DFT results

r2SCAN on r2SCAN+rVV10 geometries gives a free-standing (100) film of 6 cation layers cut from polar orthorhombic (Pca21) ZrO2 (polar axis c, 1×2 cell, bare, doped with 1 Al for Zr and 1 interstitial H per 51 Å² cell, dopants in the outermost cation layer) (remark: not checked against measurements; the doped film is only metastable) a dopant solution energy (sources: corundum and H2O, sink: monoclinic ZrO2) of -1.014 eV per Al and a change in the vacuum level difference across the slab relative to the undoped slab (surface closer to the dopants minus surface farther away) of 0.00 eV. r2SCAN with a full core hole gives an O atom (of a hydroxyl; neighbours Ga at 1.94 Å (which has 5 O), In at 2.18 Å (6 O), In at 2.54 Å (6 O); H at 1.022 Å; 1.02 Å from the defect) at interstitial H (charge +1; as a hydroxyl; nearest metals Ga at 2.4 Å, Ga at 2.5 Å, In at 2.5 Å, In at 2.6 Å and Ga at 3.1 Å) in amorphous In-Ga-O with In:Ga = 1:1 (1 eV broadening, energies calibrated against the measured ZnO peak) (remark: not checked against measurements; a learned potential made the glass) a cross section at the 1st of 2 maxima in the O K-edge NEXAFS spectrum of 0.96 Mb and an O K-edge XAS intensity at the top of peak 2 of 2 (as a cross section) of 1.27 Mb. r2SCAN gives defect complex of an oxygen vacancy and an added chlorine atom near the a-Al2O3/a-InGaZnO4 heterointerface (5.1 Å from interface 1 on the amorphous Al2O3 side) (remark: one site in one model; a nearby site is lower; a lower state of another sort isn't counted; a lower structure may be missing; not checked against measurements) a reaction energy for defect passivation using Cl2 molecules as source or sink of atoms, Fermi level at the middle of the amorphous InGaZnO4 band gap (exothermic negative) of -0.90 eV and a reaction energy of passivation by HCl with release of 1/2 H2, Fermi level at midgap of amorphous InGaZnO4 (negative = exothermic) of 0.07 eV. LAK on r2SCAN geometries gives an O atom (bonded to 1 In, 1 Ga and 2 Zn; 3.68 Å from the defect) at an O vacancy (charge +2; the missing O was bonded to 1 In, 1 Ga and 2 Zn; nearest metals Zn at 1.8 Å, Zn at 1.8 Å, Ga at 2.7 Å, In at 3.0 Å and Zn at 3.0 Å) in a-InGaZnO4 model prepared by cooling at 3 K/ps (remark: such values missed their lab check; a learned potential made the glass; includes a lasting rearrangement of the glass) a nuclear quadrupole coupling constant C_Q of ¹⁷O of -3.46 MHz. HSE06 ΔSCF on r2SCAN+rVV10 geometries gives an N atom (in C2H6N; bonded to 2 C, and to Si of the surface) of reacted Sn(NMe2)4 (split into C7H21N3Sn (with CH3 from the slab, with no bond to the surface) and C2H6N (on Si)) on α-cristobalite SiO2(101) with 4.9 Si-CH3 per nm² (coverage 0.61 per nm²) (remark: not checked against measurements; other products may be lower) a N 1s core-electron binding energy shift (ΔCEBE) relative to N attached to 2 C and one Sn in gaseous Sn(N(CH3)2)4 of -0.29 eV. r2SCAN-D4//ωB97X-D3(BJ) gives the gas-phase dissociation InMeI2 → InMeI + I (remark: not checked against measurements) a bond dissociation energy at 0 K of 2.77 eV. rev-vdW-DF2 gives CH3 adsorbed on Si/Ti-terminated Ti5Si3(0001) (remark: this method missed its lab check; the program warned about an electronic state) an Ead (negative = bound) of -3.22 eV and a formation energy w.r.t. CH4(g) + H2(g) of -0.76 eV. r2SCAN + spin-orbit coupling + Boltzmann transport with a constant mean free path predicts that Au3In (Pmmn) (r2SCAN structure, axes a < c < b) (remark: the same calculation in r2SCAN missed its lab check; the mean Hall coefficient's sign depends on the scattering that is assumed) has an ordinary low-field Hall coefficient RH for B ∥ a at 295 K (negative for electrons) of -0.344 ×10⁻¹⁰ m³/C, a 295 K ordinary Hall coeff. (low field, B along b, − for electrons, + for holes) of 0.777 ×10⁻¹⁰ m³/C, a weak-field ordinary Hall constant at 295 K for a c-axis field (positive if hole-like) of 0.417 ×10⁻¹⁰ m³/C and an ordinary Hall coefficient R0 in the weak-field limit at 295 K, averaged over directions (negative for electron-like carriers) of 0.283 ×10⁻¹⁰ m³/C.